{"compound": "Ba2 Ir1 O4", "space_group": "I4/mmm, No. 139", "method": "LDA", "remark": "doubtful: it includes the strain energy of another functional's geometry", "E_f [eV per atom]": -2.38}
{"compound": "Ba1 La2 O6 Sn1", "space_group": "P2_1/c, No. 14", "method": "PBEsol", "E_f [eV per atom]": -2.78}
{"compound": "Au1 Bi2 Sn1", "space_group": "Pmmn, No. 59", "method": "mBEEF", "remark": "doubtful: it includes the strain energy of another functional's geometry", "E_f [eV per atom]": -0.04}
{"compound": "Ga3 In1 S1 Se2 Te1", "space_group": "Pm, No. 6", "method": "PET-MAD-S 1.6+D3(BJ) (machine-learned potential)", "E_f [eV per atom]": -0.61}
{"compound": "ordered TaSi1.5Ge0.5", "space_group": "Amm2, No. 38", "method": "LDA", "remark": "doubtful: it includes the strain energy of another functional's geometry", "E_f [eV per atom]": -0.41}
{"compound": "Mg2PtSn", "space_group": "P63/mmc", "method": "r²SCAN+SOC", "E_f [eV per atom]": -0.59}
{"compound": "C1 Sn1 Y2", "space_group": "R-3m, No. 166", "method": "LDA", "remark": "doubtful: it includes the strain energy of another functional's geometry", "E_f [eV per atom]": -0.57}
{"compound": "Ta3WMo2", "space_group": "P4/mmm", "method": "vdW-DF", "remark": "doubtful: it includes the strain energy of another functional's geometry", "E_f [eV per atom]": -0.14}